First-principles data

Calculations on Ir<sub>2</sub>RhTe<sub>6</sub> [C2/m, No. 12] with r²SCAN yield an unscreened free-electron (Drude) plasma energy of 2.34 eV, a minimum unscreened plasma energy over polarizations of 1.35 eV, a lowest volume plasmon energy E<sub>p</sub> of 19.18 eV, an opaque-surface solar absorptance α<sub>sol</sub> of 51 %, a visible light transmission (VLT) through a 10 nm film of 20 % and a spectral width of the indefinite-permittivity range of 0.04 eV.
With r²SCAN, we obtain for Sc2Au2Ga [P4/mbm] an unscreened free-electron (Drude) plasma energy of 4.23 eV, a minimum unscreened plasma energy over polarizations of 3.07 eV, a lowest volume plasmon energy E<sub>p</sub> of 12.60 eV, a negative of the ratio of the real to the imaginary part of the permittivity at 633 nm of 0.10, an opaque-surface solar absorptance α<sub>sol</sub> of 37 % and a visible light transmission (VLT) through a 10 nm film of 24 %.
With r²SCAN, we obtain for Sc<sub>2</sub>GeSe [Pmmn, No. 59] an unscreened free-electron (Drude) plasma energy of 2.16 eV, a minimum unscreened plasma energy over polarizations of 1.93 eV, a lowest volume plasmon energy E<sub>p</sub> of 17.52 eV, an opaque-surface solar absorptance α<sub>sol</sub> of 56 %, a visible light transmission (VLT) through a 10 nm film of 33 % and a spectral width of the indefinite-permittivity range of 0.00 eV.
With r2SCAN+rVV10, we obtain for YSrSb [I4/mmm, No. 139] an unscreened free-electron (Drude) plasma energy of 2.52 eV, a minimum unscreened plasma energy over polarizations of 1.08 eV, a lowest volume plasmon energy E<sub>p</sub> of 12.57 eV, an opaque-surface solar absorptance α<sub>sol</sub> of 66 %, a visible light transmission (VLT) through a 10 nm film of 50 % and a spectral width of the indefinite-permittivity range of 0.26 eV.
With r2SCAN+rVV10, we obtain for CaRh4Bi12 [Im-3] an unscreened free-electron (Drude) plasma energy of 2.32 eV, a lowest volume plasmon energy E<sub>p</sub> of 14.56 eV, a negative of the ratio of the real to the imaginary part of the permittivity at 633 nm of 0.03, an opaque-surface solar absorptance α<sub>sol</sub> of 39 %, a visible light transmission (VLT) through a 10 nm film of 15 % and an average interband contribution to Im(ε) in the 800–2500 nm range of 40.
With r²SCAN, we obtain for Nb5GaP2 [I4/mcm] an unscreened free-electron (Drude) plasma energy of 4.05 eV, a minimum unscreened plasma energy over polarizations of 3.98 eV, a lowest volume plasmon energy E<sub>p</sub> of 20.42 eV, a negative of the ratio of the real to the imaginary part of the permittivity at 633 nm of 0.02, an opaque-surface solar absorptance α<sub>sol</sub> of 41 % and a visible light transmission (VLT) through a 10 nm film of 22 %.
With r²SCAN, we obtain for Ga<sub>2</sub>Y<sub>2</sub>Te [R-3m, No. 166] an unscreened free-electron (Drude) plasma energy of 2.39 eV, a lowest volume plasmon energy E<sub>p</sub> of 14.76 eV, an opaque-surface solar absorptance α<sub>sol</sub> of 55 %, a visible light transmission (VLT) through a 10 nm film of 23 %, a spectral width of the indefinite-permittivity range of 0.00 eV and an average interband contribution to Im(ε) in the 800–2500 nm range of 15.
Calculations on GaCuMg<sub>4</sub> [C2/c, No. 15] with r²SCAN yield an unscreened free-electron (Drude) plasma energy of 5.39 eV, a minimum unscreened plasma energy over polarizations of 5.01 eV, a lowest volume plasmon energy E<sub>p</sub> of 11.86 eV, a negative of the ratio of the real to the imaginary part of the permittivity at 633 nm of 1.0, an opaque-surface solar absorptance α<sub>sol</sub> of 21 % and a visible light transmission (VLT) through a 10 nm film of 17 %.
Calculations on InPt<sub>2</sub>SrSi [P4/nmm, No. 129] with r²SCAN yield an unscreened free-electron (Drude) plasma energy of 4.89 eV, a minimum unscreened plasma energy over polarizations of 4.35 eV, a lowest volume plasmon energy E<sub>p</sub> of 13.70 eV, a negative of the ratio of the real to the imaginary part of the permittivity at 633 nm of 0.75, an opaque-surface solar absorptance α<sub>sol</sub> of 34 % and a visible light transmission (VLT) through a 10 nm film of 37 %.
Calculations on TiMoGe [Pnma] with r²SCAN yield an unscreened free-electron (Drude) plasma energy of 3.23 eV, a minimum unscreened plasma energy over polarizations of 2.92 eV, a lowest volume plasmon energy E<sub>p</sub> of 20.26 eV, an opaque-surface solar absorptance α<sub>sol</sub> of 44 %, a visible light transmission (VLT) through a 10 nm film of 19 % and a spectral width of the indefinite-permittivity range of 0.00 eV.
Calculations on Ir<sub>3</sub>Y<sub>2</sub>Si [P6<sub>3</sub>/mmc, No. 194] with r²SCAN yield an unscreened free-electron (Drude) plasma energy of 3.37 eV, a minimum unscreened plasma energy over polarizations of 2.65 eV, a lowest volume plasmon energy E<sub>p</sub> of 17.18 eV, an opaque-surface solar absorptance α<sub>sol</sub> of 43 %, a visible light transmission (VLT) through a 10 nm film of 25 % and a spectral width of the indefinite-permittivity range of 0.00 eV.
With r²SCAN, we obtain for Al<sub>5</sub>CuNiSr [Imm2, No. 44] an unscreened free-electron (Drude) plasma energy of 5.14 eV, a minimum unscreened plasma energy over polarizations of 4.60 eV, a lowest volume plasmon energy E<sub>p</sub> of 14.27 eV, an opaque-surface solar absorptance α<sub>sol</sub> of 40 %, a visible light transmission (VLT) through a 10 nm film of 16 % and a spectral width of the indefinite-permittivity range of 0.00 eV.
Calculations on Ta2Mn3Si [P63/mmc] with r²SCAN yield an unscreened free-electron (Drude) plasma energy of 2.52 eV, a minimum unscreened plasma energy over polarizations of 2.36 eV, a lowest volume plasmon energy E<sub>p</sub> of 21.44 eV, an opaque-surface solar absorptance α<sub>sol</sub> of 39 %, a visible light transmission (VLT) through a 10 nm film of 17 % and a spectral width of the indefinite-permittivity range of 0.00 eV.
Calculations on Cu<sub>2</sub>Ba [P6/mmm, No. 191] with r²SCAN yield an unscreened free-electron (Drude) plasma energy of 4.12 eV, a minimum unscreened plasma energy over polarizations of 3.56 eV, a lowest volume plasmon energy E<sub>p</sub> of 6.60 eV, a negative of the ratio of the real to the imaginary part of the permittivity at 633 nm of 0.35, an opaque-surface solar absorptance α<sub>sol</sub> of 45 % and a visible light transmission (VLT) through a 10 nm film of 36 %.
With r²SCAN, we obtain for Ga<sub>8</sub>Ag<sub>2</sub>Rh [C2/m, No. 12] an unscreened free-electron (Drude) plasma energy of 5.16 eV, a minimum unscreened plasma energy over polarizations of 4.08 eV, a lowest volume plasmon energy E<sub>p</sub> of 14.10 eV, a negative of the ratio of the real to the imaginary part of the permittivity at 633 nm of 0.25, an opaque-surface solar absorptance α<sub>sol</sub> of 31 % and a visible light transmission (VLT) through a 10 nm film of 11 %.
With r²SCAN, we obtain for LaYAu2 [P4/mmm] an unscreened free-electron (Drude) plasma energy of 5.05 eV, a minimum unscreened plasma energy over polarizations of 4.82 eV, a lowest volume plasmon energy E<sub>p</sub> of 11.78 eV, a negative of the ratio of the real to the imaginary part of the permittivity at 633 nm of 0.24, an opaque-surface solar absorptance α<sub>sol</sub> of 39 % and a visible light transmission (VLT) through a 10 nm film of 32 %.